Simulation summary

Task: estimate the HSE06 result for monoclinic MgBaB2O5 (space group C2, no. 5) (+0.5% biaxial strain in the (100) plane).
Answer: lowest ω_opt(Γ) (< 0 if imaginary) 99.04 cm^-1

Q: What does r2SCAN+D3(BJ) give for SrMg2Zr2O7 (space group Imm2) (on the lattice of SrMg2Ti2O7)?
A: The computed energy gap is 4.1 eV.

Task: estimate the LDA result for monoclinic TlPtF6 (space group C2/m, no. 12) (remark: doubtful: it includes the strain energy of another functional's geometry).
Answer: E_form -1.7 eV atom⁻¹

Q: What does HSE06 give for trigonal Co2CdO3 (space group P3m1, no. 156) (remark: not the ground state)?
A: The average volume per atom is 13 Å³ per atom.

Q: What does HSE03 give for cubic BiRuTa (space group F-43m, no. 216)?
A: The computed lowest direct band-gap energy E_dir is 1.344 eV.

Q: What does r2SCAN+rVV10 give for orthorhombic In2GeCl2Br2 (space group Immm, no. 71)?
A: The aggregate shear-wave velocity VS is 1.442 km/s and the Debye temperature from elastic constants is 156.9 K.

Q: What does HSE06 give for rhombohedral Bi2PdBaO6 (space group R3, no. 146)?
A: The computed lowest direct band-gap energy E_dir is 2.457 eV.

Task: estimate the MACE-MPA-0 (machine-learned potential) result for Y4BiP2Se (space group P2/m) (remark: without LO-TO splitting).
Answer: maximum zone-center phonon frequency (no LO-TO splitting) 276 cm^-1

Task: estimate the PBEsol result for tetragonal Al3AgP2Te2 (space group P-4m2, no. 115) (remark: doubtful).
Answer: total (electronic + ionic) dielectric constant 11

Q: What does SevenNet-l3i5 (machine-learned potential) give for trigonal Ti5TaC4Si2 (space group P3m1, no. 156)?
A: The elastic stiffness constant C44 is 113.9 GPa, the ν (Hill average) is 0.264, the polycrystalline P-wave velocity is 7.424 km/s, the aggregate shear-wave velocity VS is 4.206 km/s and the Debye temperature from elastic constants is 604.1 K.

Task: estimate the r2SCAN+D3(BJ) result for TaSn3Se8 (space group P2/m).
Answer: mass density 6.290 g/cm3, average nearest-neighbor distance 2.656 Å, cell parameter a 6.684 Å, cell length b 3.756 Å, length of lattice vector c 12.29 Å and cell angle beta (conventional cell) 90.28 °

Q: What does HSE06 give for rhombohedral Ga5N2As3 (space group R3m, no. 160) (at 9 GPa)?
A: The computed energy gap is 0.0 eV.